Simulation summary

When ZrHf3C4 [Pm-3m] is calculated with GGA-PBEsol, the polycrystalline longitudinal elastic wave velocity vl is 6.639 km/s, the polycrystalline transverse sound velocity is 4.060 km/s and the Debye temperature from elastic constants is 577.6 K. We ran PET-OMAD-S (machine-learned potential) on SnZnLi [F-43m] and found that its polycrystalline longitudinal elastic wave velocity vl is 3.196 km/s, its polycrystalline transverse sound velocity is 1.467 km/s and its Debye temperature from elastic constants is 185.8 K. We ran LDA on Y3MgO [Pm-3m] and found that its polycrystalline longitudinal elastic wave velocity vl is 5.551 km/s, its polycrystalline transverse sound velocity is 3.290 km/s and its Debye temperature from elastic constants is 393.4 K. We ran GGA-PBEsol on Y2TeSeF2 [C2/m] and found that its polycrystalline longitudinal elastic wave velocity vl is 4.372 km/s, its polycrystalline transverse sound velocity is 2.185 km/s and its Debye temperature from elastic constants is 260.0 K. We ran GGA-PBEsol on Fe5Rh [C2/m] and found that its polycrystalline longitudinal elastic wave velocity vl is 5.867 km/s, its polycrystalline transverse sound velocity is 3.148 km/s and its Debye temperature from elastic constants is 461.1 K. We ran PET-MAD-S 1.6 (machine-learned potential) on ZnTl2MgF6 [Fm-3m] and found that its polycrystalline longitudinal elastic wave velocity vl is 4.143 km/s, its polycrystalline transverse sound velocity is 2.223 km/s and its Debye temperature from elastic constants is 308.8 K. When Mg6Se5S [P-62m] is calculated with GGA-PBEsol, the polycrystalline longitudinal elastic wave velocity vl is 5.359 km/s, the polycrystalline transverse sound velocity is 3.024 km/s and the Debye temperature from elastic constants is 369.9 K. When Zr2AlSi2 [Immm] is calculated with GGA-PBEsol, the polycrystalline longitudinal elastic wave velocity vl is 6.974 km/s, the polycrystalline transverse sound velocity is 4.033 km/s and the Debye temperature from elastic constants is 519.5 K. We ran PET-OMat-S (machine-learned potential) on Zn2Cu6N [Fm-3m] and found that its polycrystalline longitudinal elastic wave velocity vl is 4.534 km/s, its polycrystalline transverse sound velocity is 1.921 km/s and its Debye temperature from elastic constants is 282.4 K. When Nb4CN3 [Fmm2] is calculated with HSE, the polycrystalline longitudinal elastic wave velocity vl is 8.750 km/s, the polycrystalline transverse sound velocity is 5.172 km/s and the Debye temperature from elastic constants is 771.8 K. We ran GGA-PBEsol on Ag4ZrY [Cmmm] and found that its polycrystalline longitudinal elastic wave velocity vl is 4.207 km/s, its polycrystalline transverse sound velocity is 2.010 km/s and its Debye temperature from elastic constants is 250.7 K. We ran GGA-PBEsol on B2NP [Pmc21] and found that its polycrystalline longitudinal elastic wave velocity vl is 12.77 km/s, its polycrystalline transverse sound velocity is 8.217 km/s and its Debye temperature from elastic constants is 1312 K.